DFT results

Compound	Method	Remark	Result
Si-terminated X1 oxyorthosilicate-type La2SiO5(010) covered by Au(001)	r2SCAN+rVV10 with HSE06 band edges	-	electron barrier 3.00 eV
VZn3/Si(110) interface	r2SCAN with HSE06 band edges	this method failed its lab check	electron barrier 0.40 eV; hole barrier 0.72 eV
MnAs/Si(110) interface	r2SCAN with HSE06 band edges	this method failed its lab check	electron barrier 0.44 eV; hole barrier 0.68 eV
amorphous Nb0.8Ta0.2O2.5 on 4H-SiC	r2SCAN with hybrid band edges	a learned potential made the glass; this method failed a lab check: barrier for electrons	electron barrier -0.155 eV
NiGe/4H-SiC(000-1) interface	r2SCAN with HSE06 band edges	this method failed its lab check	electron barrier 1.27 eV; hole barrier 1.87 eV
film of rock-salt ThP(100) on tetragonal Cu2WS4(001)	r2SCAN+rVV10 with HSE06 band edges	this method failed a lab check: a barrier's change between two metals on one substrate	electron barrier 0.37 eV; hole barrier 1.94 eV
PdSi/Si(001) interface, with segregated B	r2SCAN with HSE06 band edges	this method failed its lab check	electron barrier 0.78 eV; hole barrier 0.34 eV
film of fluorite-type NiSi2(111) on hexagonal InGaO3(0001)	r2SCAN+rVV10 with HSE06 band edges	this method failed a lab check: a barrier's change between two metals on one substrate	electron barrier -0.31 eV; hole barrier 3.61 eV
LaNi3 on AlN(10-10)	r2SCAN with HSE06 band edges	this method failed its lab check	electron barrier 2.54 eV; hole barrier 3.07 eV
Gd3Si5/ZnSe(001) interface	r2SCAN with HSE06 band edges	this method failed a lab check: a barrier's change between two contacts on one III–V crystal; this method failed a lab check: a barrier's change between two nitrides or other such compounds on Si or Ge; 4f levels left out	electron barrier 0.81 eV; hole barrier 1.49 eV
film of cubic LaPb3(110) on SiC(110) (F-43m)	r2SCAN+rVV10 with HSE06 band edges	this method failed a lab check: a barrier's change between two metals on one substrate	electron barrier 0.59 eV; hole barrier 1.63 eV
Nb(110) on CaO(001) (rock salt structure)	r2SCAN+rVV10 with HSE06 band edges	-	electron barrier 1.34 eV
SnS monolayer on an IrTe2 electrode	r2SCAN+rVV10 with HSE06 band edges	this method failed a lab check: a barrier's change between two contacts, against spectra	electron barrier 1.401 eV; hole barrier 0.737 eV
film of fcc Pd(110) on orthorhombic HfGeTe4(010)	r2SCAN+rVV10 with HSE06 band edges	this method failed a lab check: a barrier's change between two metals on one substrate	electron barrier 0.33 eV; hole barrier 0.32 eV
film of cubic TbHg(110) on orthorhombic Ca2Ga2O5(010)	r2SCAN+rVV10 with HSE06 band edges	this method failed a lab check: a barrier's change between two metals on one substrate; 4f levels left out	electron barrier 0.40 eV; hole barrier 3.60 eV
P63/mcm Y5Ge3(10-10) on Pmc21 AlInN2(110) [wurtzite (10-10)]	r2SCAN+rVV10 with HSE06 band edges	this method failed a lab check: a barrier's change between two metals on one substrate	electron barrier 0.04 eV; hole barrier 2.48 eV